First-principles data

compound & method & intra-adsorbate Cu–P bond length [Å] & largest C-P bond length inside the adsorbate [Å] \\
\hline
Cu(CH3C(O)CHC(CH2)O)(P(CH3)3) adsorbed on Cu(111) & rev-vdW-DF2 & 2.21 & 1.84 \\